Calculated properties

theta-Al2O3, point defect Mg(Al), Al site with 6 O ligands, mean bond length 1.93 Å, net spin moment 2 μB when the charge is +1 and 1 μB when it is 0 / hybrid DFT (HSE06) (remark: such values missed their lab check) / effective mode energy in charge state +1, one-dimensional +1/0 configuration coordinate: 50 meV / relaxation energy in charge state 0, from the equilibrium geometry of charge state +1: 1.18 eV / electron–phonon coupling strength (Huang–Rhys factor) in charge state 0, from the geometry of charge state +1: 17 / effective mode energy in charge state 0, one-dimensional +1/0 configuration coordinate: 61 meV
HfO2 [Pca21], La on Hf's site, net spin 3 μB at charge +2 and 2 μB at charge +1 / DD-r2SCAN (remark: the same atoms are lower as another defect; the spin is unsure; such values missed their lab check) / effective mode energy in charge state +2, one-dimensional +2/+1 configuration coordinate: 29 meV / relaxation energy in charge state +1, from the equilibrium geometry of charge state +2: 1.56 eV / electron–phonon coupling strength (Huang–Rhys factor) in charge state +1, from the geometry of charge state +2: 44 / effective mode energy in charge state +1, one-dimensional +2/+1 configuration coordinate: 31 meV / free-to-bound emission linewidth at 0 K (electron capture in charge state +2): 0.63 eV
monoclinic ZrO2 [P21/c], point defect Be(Zr), net magnetization 0 μB (q = 0), 1 μB (q = -1), metastable geometry for q = -1 / DFT (r2SCAN) (remark: it has rearranged away from the named sites; the same atoms are lower as another defect; one charge is never the lowest (negative U); one vibration describes it poorly; such values missed their lab check) / effective mode energy in charge state 0, one-dimensional 0/-1 configuration coordinate: 98 meV / effective mode energy in charge state -1, one-dimensional 0/-1 configuration coordinate: 36 meV
ordered Hf0.5Zr0.5O2 [Pc], point defect Sr(Hf), net magnetization 0 μB (q = 0), 1 μB (q = -1) / DFT (r2SCAN) (remark: one charge is never the lowest (negative U); such values missed their lab check) / effective mode energy in charge state 0, one-dimensional 0/-1 configuration coordinate: 33 meV / effective mode energy in charge state -1, one-dimensional 0/-1 configuration coordinate: 22 meV